We ran r2SCAN+rVV10 on initially bare Rh(100), after adsorbing 7.0 Cl per nm² (1.15 nm² cell) (remark: its electronic state is in doubt; r2SCAN+rVV10's magnetism here may be an artefact) and found that its initial mean Bader charge of surface Rh later bonded to 2 added Cl is -0.04 e, its mean QTAIM (Bader) atomic charge of surface Rh in the modified surface, 2 added Cl attached is 0.18 e, its dbb(Rh–Rh), mean over intact back bonds, before modification, surface Rh bonded to 2 added Cl is 2.650 angstrom and its average length of the unbroken Rh–Rh back bonds after surface modification, for surface Rh atoms with 2 added Cl attached is 2.666 angstrom.

When NH2/H-terminated GaN(10-10) (NH2 on every top Ga, H on every top N) with 4.1 NH2 nm⁻² exchanged for Cl (A = 0.99 nm² per surface cell) is calculated with r2SCAN+rVV10, the initial mean Bader charge of surface Ga later bonded to 1 added Cl is 1.69 e, the mean QTAIM (Bader) atomic charge of surface Ga in the modified surface, 1 added Cl attached is 1.67 e, the mean d(Ga–N) of intact back bonds, pre-modification, surface Ga receiving 1 added Cl is 1.954 angstrom and the mean Ga–N back-bond length after modification, intact back bonds of surface Ga bonded to 1 added Cl is 1.927 angstrom.

We ran r2SCAN+rVV10 on Si(110):H with one H on every top-layer Si atom, plus 9.6 adsorbed H per nm² (A = 1.25 nm² per surface cell) (remark: a rebuilt layer, which a real surface needn't reach) and found that its mean Bader charge before the modification, lifted surface Si bonded to 2 H of the added atoms is 0.67 e.

When hydroxylated α-Al2O3(1-102), with 4.1 terminal OH and 4.1 bridging OH per nm², after replacing 8.2 OH per nm² by Br (A = 1.22 nm² per surface cell) is calculated with r2SCAN+rVV10 (remark: a rebuilt layer, which a real surface needn't reach; the starting surface has a lower form), the initial mean Bader charge of surface Al later bonded to 1 added Br is 2.59 e, the mean QTAIM (Bader) atomic charge of surface Al in the modified surface, 1 added Br attached is 2.56 e and the mean d(Al–O) of intact back bonds, pre-modification, surface Al receiving 1 added Br is 1.915 angstrom.